Computed values

Crystal, Case, Theory, BE(Cu 2p3/2) relative to the Fermi edge with single-line experimental calibration [eV], Cu 2p3/2 core-level shift with respect to the substrate line [eV]
clean Cu(100), "surface Cu atom (bonded to 8 Cu, and to N of the adsorbate; 0.1 Å above the adsorbate-free surface's top heavy atom; one of 2 alike) beside intact adsorbed NH2, coverage 0.99 per nm²", PBEsol ΔSCF on r2SCAN+rVV10 geometries, 932.41, -0.40